DFT results

r²SCAN run on AlB8LiY2 [Amm2, #38], spin-orbit: if heavy finished: phonon-limited resistivity at 300 K along the most conductive direction (r2SCAN, with any spin-orbit correction) = 4.99 micro-ohm cm, resistivity anisotropy ρ_max/ρ_min (r2SCAN, with any spin-orbit correction) = 5.75, phonon-limited resistivity at 77 K from the Ziman formula (r2SCAN, including any spin-orbit correction) = 0.42 micro-ohm cm, phonon-limited temperature coefficient of resistivity α (300 K) = 0.573 % per K, electron transport relaxation time τtr at 300 K (Drude model, r2SCAN, incl. any SOC correction) = 22.7 fs, Drude plasma frequency from r2SCAN, SOC-corrected where applicable = 4.54 eV
r²SCAN run on Co4Ni3Pt [P4/mmm, #123] finished: maximum local moment m_max = 2.05 μ_B, magnetization = 1.32 T, spin polarization ratio at the Fermi energy (absolute value) = 56 %, energy of the lowest non-ferromagnetic order relative to the ferromagnetic state = 49 meV per magnetic atom